Task: estimate the DFT (PBEsol) result for Ta2PdAl3 (space group P63/mmc).
Answer: bulk modulus 180 GPa